Relaxed structures from a DFT study of these cases:
- Nb in place of one Al atom in the top plane of the Al-terminated NiAl(100) surface
- Nb in place of one Al atom 2.9 Å below the Al-terminated NiAl(100) surface
- Nb in place of one Al atom 5.7 Å below the Al-terminated NiAl(100) surface

They can include metastable forms, forms that only their symmetry keeps from distorting, and reference structures, such as a clean host or a free molecule. Many lattices were held, and may come from another functional. Learned potentials proposed many of the starting structures, and made any amorphous part.

A slab (39 Al, 1 Nb and 32 Ni atoms), relaxed in rev-vdW-DF2 with the first 24 atoms held:
72
Lattice="8.1419 0 0 0 8.1419 0 0 0 25" pbc="T T F"
Al 2.035 0 5.5
Al 6.106 0 5.5
Al 0 2.035 5.5
Al 4.071 2.035 5.5
Al 2.035 4.071 5.5
Al 6.106 4.071 5.5
Al 0 6.106 5.5
Al 4.071 6.106 5.5
Ni 0 0 6.939
Ni 4.071 0 6.939
Ni 2.035 2.035 6.939
Ni 6.106 2.035 6.939
Ni 0 4.071 6.939
Ni 4.071 4.071 6.939
Ni 2.035 6.106 6.939
Ni 6.106 6.106 6.939
Al 2.035 0 8.379
Al 6.106 0 8.379
Al 0 2.035 8.379
Al 4.071 2.035 8.379
Al 2.035 4.071 8.379
Al 6.106 4.071 8.379
Al 0 6.106 8.379
Al 4.071 6.106 8.379
Ni 0 0 9.841
Ni 4.071 0.001 9.835
Ni 2.036 2.035 9.835
Ni 6.105 2.035 9.835
Ni 0 4.071 9.841
Ni 4.071 4.07 9.835
Ni 2.036 6.106 9.841
Ni 6.106 6.106 9.841
Al 0 2.035 11.259
Al 4.071 2.035 11.259
Al 2.034 4.072 11.261
Al 6.108 4.072 11.261
Al 0 6.106 11.269
Al 4.071 6.106 11.259
Al 2.034 8.14 11.261
Al 6.108 8.14 11.261
Ni 0 0.008 12.691
Ni 4.071 0.006 12.679
Ni 2.041 2.035 12.679
Ni 6.1 2.036 12.679
Ni 0 4.062 12.691
Ni 4.071 4.065 12.679
Ni 2.044 6.106 12.691
Ni 6.098 6.106 12.691
Al 2.047 0.011 14.144
Al 6.095 0.012 14.144
Al 0 2.035 14.129
Al 4.071 2.036 14.134
Al 2.046 4.059 14.144
Al 6.096 4.06 14.144
Al 0 6.105 14.127
Al 4.071 6.107 14.129
Ni 4.071 0.004 15.649
Ni 2.038 2.036 15.649
Ni 6.104 2.036 15.65
Ni 0 4.107 15.563
Ni 4.071 4.07 15.648
Ni 1.997 6.106 15.561
Ni 6.145 6.106 15.56
Ni 0 8.101 15.559
Al 0.001 2.032 16.955
Al 4.071 2.037 16.966
Al 4.072 6.107 16.955
Al 1.998 4.109 17.056
Al 6.144 4.109 17.056
Al 1.998 8.103 17.056
Al 6.143 8.104 17.056
Nb 8.141 6.109 17.296

A slab (39 Al, 1 Nb and 32 Ni atoms), relaxed in rev-vdW-DF2 with the first 24 atoms held:
72
Lattice="8.1419 0 0 0 8.1419 0 0 0 25" pbc="T T F"
Al 2.035 0 5.5
Al 6.106 0 5.5
Al 0 2.035 5.5
Al 4.071 2.035 5.5
Al 2.035 4.071 5.5
Al 6.106 4.071 5.5
Al 0 6.106 5.5
Al 4.071 6.106 5.5
Ni 0 0 6.939
Ni 4.071 0 6.939
Ni 2.035 2.035 6.939
Ni 6.106 2.035 6.939
Ni 0 4.071 6.939
Ni 4.071 4.071 6.939
Ni 2.035 6.106 6.939
Ni 6.106 6.106 6.939
Al 2.035 0 8.379
Al 6.106 0 8.379
Al 0 2.035 8.379
Al 4.071 2.035 8.379
Al 2.035 4.071 8.379
Al 6.106 4.071 8.379
Al 0 6.106 8.379
Al 4.071 6.106 8.379
Ni 2.041 2.036 9.832
Ni 6.1 2.035 9.832
Ni 0 4.077 9.832
Ni 4.071 4.076 9.841
Ni 2.04 6.107 9.841
Ni 6.101 6.106 9.841
Ni -0.001 8.136 9.832
Ni 4.071 8.137 9.841
Al 0 2.035 11.249
Al 2.032 0.003 11.264
Al 6.108 0.002 11.265
Al 4.071 2.036 11.254
Al 2.034 4.069 11.264
Al 6.109 4.068 11.264
Al 0 6.106 11.254
Al 4.071 6.107 11.276
Ni 2.056 2.037 12.692
Ni 6.084 2.035 12.693
Ni 0.001 4.092 12.691
Ni 4.072 4.075 12.692
Ni 2.038 6.107 12.692
Ni 6.103 6.105 12.692
Ni 4.069 8.139 12.692
Ni 8.14 8.12 12.693
Al 4.069 2.036 14.17
Nb 8.141 2.035 14.184
Al 2.053 4.09 14.168
Al 6.091 4.087 14.167
Al -0.001 6.104 14.17
Al 4.071 6.107 14.156
Al 2.051 8.126 14.167
Al 6.086 8.123 14.168
Ni 2.053 2.04 15.703
Ni 6.085 2.031 15.7
Ni 0.003 4.088 15.706
Ni 4.075 4.087 15.665
Ni 2.049 6.112 15.666
Ni 6.092 6.101 15.667
Ni 4.065 8.129 15.668
Ni 8.136 8.119 15.697
Al 4.069 2.037 17.038
Al -0.001 6.105 17.039
Al 2.029 0.004 17.06
Al 8.14 2.032 17.118
Al 2.04 4.077 17.055
Al 6.107 4.067 17.06
Al 4.069 6.108 17.054
Al 6.102 8.137 17.056

A slab (39 Al, 1 Nb and 32 Ni atoms), relaxed in rev-vdW-DF2 with the first 24 atoms held:
72
Lattice="8.1419 0 0 0 8.1419 0 0 0 25" pbc="T T F"
Al 2.035 0 5.5
Al 6.106 0 5.5
Al 0 2.035 5.5
Al 4.071 2.035 5.5
Al 2.035 4.071 5.5
Al 6.106 4.071 5.5
Al 0 6.106 5.5
Al 4.071 6.106 5.5
Ni 0 0 6.939
Ni 4.071 0 6.939
Ni 2.035 2.035 6.939
Ni 6.106 2.035 6.939
Ni 0 4.071 6.939
Ni 4.071 4.071 6.939
Ni 2.035 6.106 6.939
Ni 6.106 6.106 6.939
Al 2.035 0 8.379
Al 6.106 0 8.379
Al 0 2.035 8.379
Al 4.071 2.035 8.379
Al 2.035 4.071 8.379
Al 6.106 4.071 8.379
Al 0 6.106 8.379
Al 4.071 6.106 8.379
Ni 0.035 0 9.846
Ni 4.035 0 9.846
Ni 2.035 2.046 9.845
Ni 6.106 2.071 9.846
Ni 0.01 4.071 9.845
Ni 4.061 4.071 9.845
Ni 2.035 6.096 9.845
Ni 6.106 6.071 9.846
Al 2.035 0 11.292
Nb 6.106 -0.001 11.292
Al 0.018 2.053 11.291
Al 4.053 2.052 11.291
Al 2.035 4.071 11.291
Al 6.106 4.07 11.292
Al 0.018 6.089 11.291
Al 4.053 6.089 11.291
Ni 0.035 0 12.741
Ni 4.035 -0.001 12.741
Ni 2.035 2.044 12.737
Ni 6.106 2.069 12.741
Ni 0.008 4.07 12.737
Ni 4.062 4.07 12.737
Ni 2.035 6.098 12.737
Ni 6.106 6.07 12.741
Al 2.035 0.001 14.213
Al 0 2.036 14.194
Al 4.069 2.036 14.194
Al 2.035 4.071 14.19
Al 6.106 4.069 14.213
Al 0.001 6.104 14.194
Al 4.069 6.104 14.194
Al 6.105 8.139 14.21
Ni 4.062 -0.001 15.695
Ni 2.034 2.04 15.693
Ni 6.105 2.039 15.694
Ni 0.003 4.069 15.693
Ni 4.069 4.07 15.693
Ni 2.035 6.106 15.693
Ni 6.106 6.095 15.695
Ni 0.005 8.14 15.695
Al -0.001 2.035 17.05
Al 4.069 2.035 17.05
Al 0 6.104 17.05
Al 4.07 6.105 17.05
Al 6.105 8.139 17.047
Al 2.034 0.001 17.065
Al 2.036 4.072 17.053
Al 6.107 4.067 17.065
